Calculated properties

According to r²SCAN+rVV10, a bilayer of GaSe-type Ga2SSe (Se-Ga-Ga-S from the bottom) on GaSe-type Ga2SSe (S-Ga-Ga-Se from the bottom) in AbbA AbbA stacking (sites lettered from the bottom, anions in capitals) (remark: not checked against measurements) has a total energy relative to the AbbA BccB-stacked bilayer of 60.72 meV per unit cell and a distance from the top atomic plane of the lower layer to the bottom atomic plane of the upper layer of 3.940 angstrom.